Calculations on trigonal Mg$_3$Pd$_4$Pb$_2$ (P$\bar{3}$m1) with r2SCAN yield an average volume per atom of 18.0 Å3/atom.